Computed values

1. amorphous In-Ga-Zn-O (In:Ga:Zn = 1:2:1), Ga atom (neighbours O at 1.79, 1.80, 1.85 and 1.89 Å; nearest metal Ga at 2.90 Å; 2.4 Å from the defect) at interstitial H (charge +1; as a hydroxyl; nearest metals Ga at 2.4 Å, In at 2.6 Å, In at 2.7 Å, In at 2.9 Å and In at 3.0 Å): LAK on r2SCAN geometries (remark: such values missed their lab check; a learned potential made the glass) ⁷¹Ga quadrupolar coupling constant C_Q 19.2 MHz, quadrupolar asymmetry parameter ηQ 0.35
2. rock salt Ga0.75Sc0.25N with B on 4.17% of the cation sites, stress-free, one quasi-random Ga34Sc12B2N48 cell: DFT-LDA (remark: not checked against measurements) lattice constant a 4.264 Å
3. gas-phase ion-pair formation e⁻ + SiEtCl → SiCl⁻ + C2H5⁺ + e⁻: ωB97M-V//ωB97X-D3(BJ) (remark: not checked against measurements) 0 K thermochemical limit for the reaction 9.90 eV
4. gas-phase dissociative electron attachment e⁻ + GeH3(NHMe) → GeH3⁻ + NHMe: r2SCAN-D4//ωB97X-D3(BJ) (remark: not checked against measurements) 0 K thermochemical limit for the reaction 1.41 eV